DFT results

crystal, space group, system, method, remark, result
MgO, Fm-3m, "Os on Mg's site, net spin 2 μB at charge +2 and 1 μB at charge +1", r2SCAN + one-dimensional multiphonon theory with HSE06 coupling, "other routes probably dominate; such values missed their lab check badly, and real capture can be far faster", "direct multiphonon hole capture cross-section at 300 K, charge state +1 1.9e-24 cm²"
amorphous Ga-Zn oxide (Ga:Zn = 2:1), -, "Ga atom (bonded to 4 O; 1.96 Å from the defect) at an O vacancy with one H 3.4 Å away (charge +1; as H on metal; the missing O was bonded to 2 Ga and 1 Zn; the metals nearest to the vacant site are Ga at 1.7 Å, Ga at 2.0 Å, Zn at 2.1 Å, Ga at 3.3 Å and Zn at 3.4 Å)", HSE06 on r2SCAN geometries, such values missed their lab check; a learned potential made the glass, gallium-71 quadrupolar coupling C_Q -16.6 MHz